With r²SCAN, we obtain for the complex formed by hydrogen in an interstitial position and a zirconium atom occupying an aluminum lattice site in α-Al2O3 (#167) (charge 0, atom: Al with 1 H at 1.79 Å and 6 O at 1.89 to 2.05 Å, 1.8 Å from the defect) a Bader charge of Al (ground state) of 2.51 e and a change in the Bader charge of Al (from the perfect crystal) of 0.00 e.